Computed values

## Rh (Fm-3m), under a constant hydrostatic pressure of 8 GPa, in tension along [111], other stresses relaxed, stress and strain counted from the hydrostatic state
RPBE results
remark: past the first instability in r2SCAN
true tensile stress (at 10% tensile strain): 32.5 GPa
true tensile stress (at 12.5% tensile strain): 36.3 GPa
true tensile stress (at 15% tensile strain): 38.8 GPa
true tensile stress (at 17.5% tensile strain): 40.5 GPa
true tensile stress (at 20% tensile strain): 41.4 GPa
true tensile stress (at 22.5% tensile strain): 41.6 GPa

## TiN (Fm3̄m, No. 225), under uniaxial tension along [210], all other stress components relaxed
r²SCAN results
remark: past the first instability in r2SCAN
true tensile stress (at 12.5% tensile strain): 36.3 GPa
true tensile stress (at 15% tensile strain): 37.5 GPa
true tensile stress (at 17.5% tensile strain): 37.3 GPa
true tensile stress (at 20% tensile strain): 35.9 GPa

## SiO₂ (P3₁21, No. 152), α-quartz phase, strained along the (112̄0) normal, zero transverse strain
PBEsol results
true tensile stress (at 30.8% tensile strain): 40.6 GPa

## SrTiO₃ (Pm3̄m, No. 221), cubic perovskite structure, in tension along [110], other stresses relaxed
PBEsol results
remark: in r2SCAN the structure is unstable, or nearly so, even before it's strained
true tensile stress (at 45% tensile strain): 53.7 GPa
true tensile stress (at 47.5% tensile strain): 53.0 GPa

## CdTe (F-43m), in tension along [110], other stresses relaxed
PBEsol results
true tensile stress (at 15% tensile strain): 4.45 GPa
true tensile stress (at 17.5% tensile strain): 4.79 GPa
true tensile stress (at 20% tensile strain): 4.93 GPa
true tensile stress (at 21.4% tensile strain): 4.92 GPa
true tensile stress (at 22.5% tensile strain): 4.90 GPa
true tensile stress (at 23.8% tensile strain): 4.83 GPa

## Ta (Im3̄m, No. 229), uniaxial tension along [100] superimposed on a constant hydrostatic tensile stress of 2 GPa, other stress components relaxed, stress and strain relative to the hydrostatic state
r²SCAN results
true tensile stress (at 15% tensile strain): 12.9 GPa
true tensile stress (at 16.4% tensile strain): 13.3 GPa
true tensile stress (at 17.5% tensile strain): 13.1 GPa
true tensile stress (at 18.1% tensile strain): 12.7 GPa
true tensile stress (at 18.8% tensile strain): 12.3 GPa
true tensile stress (at 20% tensile strain): 11.6 GPa

## RuAl (Pm3̄m, No. 221), under uniaxial tension along [100], all other stress components relaxed
PBEsol results
true tensile stress (at 1% tensile strain): 2.24 GPa
true tensile stress (at 2.5% tensile strain): 5.42 GPa
true tensile stress (at 5% tensile strain): 10.2 GPa
true tensile stress (at 7.5% tensile strain): 14.5 GPa
true tensile stress (at 10% tensile strain): 18.1 GPa
true tensile stress (at 12.5% tensile strain): 21.2 GPa

## W (Im-3m), in tension along [221], other stresses relaxed
r²SCAN results
true tensile stress (at 30% tensile strain): 42.9 GPa

## NiAl (Pm3̄m, No. 221), uniaxial tension along [111] superimposed on a constant hydrostatic pressure of 8 GPa, other stress components relaxed, stress and strain relative to the hydrostatic state
RPBE results
remark: past the first instability in r2SCAN
true tensile stress (at 15% tensile strain): 23.3 GPa
true tensile stress (at 17.5% tensile strain): 24.1 GPa
true tensile stress (at 20% tensile strain): 24.7 GPa
true tensile stress (at 22.5% tensile strain): 25.0 GPa
true tensile stress (at 25% tensile strain): 25.2 GPa
true tensile stress (at 27.5% tensile strain): 25.0 GPa

## Al₂O₃ (R3̄c, No. 167), corundum structure, uniaxial tension along [101̄0], all other stress components relaxed
r²SCAN results
true tensile stress (at 1% tensile strain): 4.19 GPa
true tensile stress (at 2.5% tensile strain): 10.1 GPa
true tensile stress (at 5% tensile strain): 18.7 GPa
true tensile stress (at 7.5% tensile strain): 25.5 GPa
true tensile stress (at 8.8% tensile strain): 27.7 GPa
true tensile stress (at 10% tensile strain): 29.6 GPa

## GaAs (F4̄3m, No. 216), under uniaxial tension along [110], all other stress components relaxed
RPBE results
true tensile stress (at 1% tensile strain): 0.96 GPa
true tensile stress (at 2.5% tensile strain): 2.30 GPa
true tensile stress (at 5% tensile strain): 4.27 GPa
true tensile stress (at 7.5% tensile strain): 5.96 GPa
true tensile stress (at 10% tensile strain): 7.35 GPa
true tensile stress (at 12.5% tensile strain): 8.47 GPa

## InP (F-43m), in tension along [100], other stresses relaxed
PBEsol results
true tensile stress (at 15% tensile strain): 10.5 GPa
true tensile stress (at 17.5% tensile strain): 12.3 GPa
true tensile stress (at 20% tensile strain): 13.9 GPa
true tensile stress (at 22.5% tensile strain): 15.4 GPa
true tensile stress (at 25% tensile strain): 16.5 GPa
true tensile stress (at 27.5% tensile strain): 17.3 GPa

## MgO (Fm3̄m, No. 225), under uniaxial tension along [111], all other stress components relaxed
RPBE results
remark: past the first instability in r2SCAN
true tensile stress (at 32.5% tensile strain): 62.3 GPa
true tensile stress (at 35% tensile strain): 63.2 GPa
true tensile stress (at 37.5% tensile strain): 63.8 GPa
true tensile stress (at 40% tensile strain): 64.0 GPa
true tensile stress (at 42.5% tensile strain): 63.7 GPa
true tensile stress (at 45% tensile strain): 63.4 GPa

## NiSi (Pnma, No. 62), structure type MnP, lattice parameters b < a < c, [101] tensile test under uniaxial stress conditions
r²SCAN results
remark: not well converged with the k-mesh, so an early peak may not be real; past the peak, where the crystal may have given way
true tensile stress (at 4.1% tensile strain): 5.60 GPa

## Pd₂Al₃ (P3̄m1, No. 164), D513 structure, in tension along [0001], other stresses relaxed
RPBE results
true tensile stress (at 15% tensile strain): 13.1 GPa
true tensile stress (at 16.1% tensile strain): 13.2 GPa
true tensile stress (at 17.5% tensile strain): 13.1 GPa
true tensile stress (at 20% tensile strain): 12.5 GPa

## TaN (P-6m2), WC-type structure, in uniaxial strain normal to (11-20), lateral lattice held
PBEsol results
true tensile stress (at 1.2% tensile strain): 7.72 GPa
true tensile stress (at 3% tensile strain): 18.2 GPa
true tensile stress (at 6% tensile strain): 33.3 GPa
true tensile stress (at 9% tensile strain): 45.1 GPa
true tensile stress (at 12% tensile strain): 54.4 GPa
true tensile stress (at 15% tensile strain): 61.3 GPa

## GaN (P6₃mc, No. 186), WZ, uniaxial strain ⊥ (101̄0), laterally clamped
r²SCAN results
true tensile stress (at 1.2% tensile strain): 4.19 GPa
true tensile stress (at 3% tensile strain): 10.3 GPa
true tensile stress (at 6% tensile strain): 19.3 GPa
true tensile stress (at 9% tensile strain): 27.0 GPa
true tensile stress (at 12% tensile strain): 33.1 GPa
true tensile stress (at 15% tensile strain): 36.8 GPa

## HfO₂ (P2₁/c, No. 14), baddeleyite, a < b < c, β = 100°, uniaxial tensile stress along [101̄]
PBEsol results
true tensile stress (at 1% tensile strain): 1.56 GPa
true tensile stress (at 2.5% tensile strain): 4.06 GPa
true tensile stress (at 5% tensile strain): 8.53 GPa
true tensile stress (at 7.5% tensile strain): 13.0 GPa
true tensile stress (at 8.8% tensile strain): 15.1 GPa
true tensile stress (at 10% tensile strain): 17.0 GPa

## AlN (P63mc), ordered alloy with S on 1 of 8 N sites, wurtzite structure, neutral Al8N7S cell of symmetry P3m1, in tension along [0001], other stresses relaxed
r²SCAN results
remark: run without spin, though a magnetic state lies lower at the highest stress
true tensile stress (at 1% tensile strain): 3.14 GPa
true tensile stress (at 2.5% tensile strain): 7.88 GPa
true tensile stress (at 5% tensile strain): 15.6 GPa
true tensile stress (at 7.5% tensile strain): 22.6 GPa
true tensile stress (at 10% tensile strain): 28.1 GPa
true tensile stress (at 11.8% tensile strain): 30.4 GPa

## Co (P6₃/mmc, No. 194), uniaxial tension along [21̄1̄0] superimposed on a constant hydrostatic pressure of 4 GPa, other stress components relaxed, stress and strain relative to the hydrostatic state
r²SCAN results
true tensile stress (at 1% tensile strain): 1.76 GPa
true tensile stress (at 1.75% tensile strain): 2.93 GPa
true tensile stress (at 2.1% tensile strain): 3.42 GPa
true tensile stress (at 2.5% tensile strain): 3.83 GPa
true tensile stress (at 3.1% tensile strain): 4.21 GPa
true tensile stress (at 3.8% tensile strain): 4.14 GPa

## PtAl₂ (Fm3̄m, No. 225), CaF2-type, under uniaxial tensile stress along [111]
PBEsol results
remark: past the first instability in r2SCAN
true tensile stress (at 17.5% tensile strain): 13.9 GPa
true tensile stress (at 20% tensile strain): 14.6 GPa
true tensile stress (at 22.5% tensile strain): 15.4 GPa
true tensile stress (at 25% tensile strain): 16.3 GPa
true tensile stress (at 27.5% tensile strain): 16.9 GPa
true tensile stress (at 30% tensile strain): 17.1 GPa

## AlAs (F4̄3m, No. 216), under uniaxial tension along [110], all other stress components relaxed
RPBE results
true tensile stress (at 15% tensile strain): 10.7 GPa
true tensile stress (at 17.5% tensile strain): 11.7 GPa
true tensile stress (at 20% tensile strain): 12.4 GPa
true tensile stress (at 22.5% tensile strain): 13.0 GPa
true tensile stress (at 25% tensile strain): 13.2 GPa
true tensile stress (at 27.5% tensile strain): 13.1 GPa

## Ge (Fd-3m), ordered alloy with Si on 1 of 8 Ge sites, neutral Ge7Si cell of symmetry P-43m, in tension along [111], other stresses relaxed
PBEsol results
true tensile stress (at 15% tensile strain): 14.1 GPa
true tensile stress (at 17.5% tensile strain): 14.4 GPa
true tensile stress (at 20% tensile strain): 14.2 GPa
true tensile stress (at 22.5% tensile strain): 13.9 GPa

## TaAl3 (I4/mmm), D022 structure, in tension along [110], other stresses relaxed
PBEsol results
true tensile stress (at 15% tensile strain): 23.2 GPa
true tensile stress (at 17.5% tensile strain): 23.8 GPa
true tensile stress (at 20% tensile strain): 23.5 GPa
true tensile stress (at 22.5% tensile strain): 22.0 GPa